First-principles data

Compound & Symmetry & System & Method & Magnetic moment [μB/atom] \\
\hline
tetragonal AgCo & P4/mmm & - & DFT (LDA) & 0.85 \\
Li2MnSiSe4 & I-42m & +1.5% biaxial strain in the (001) plane & DFT-r2SCAN & 0.62 \\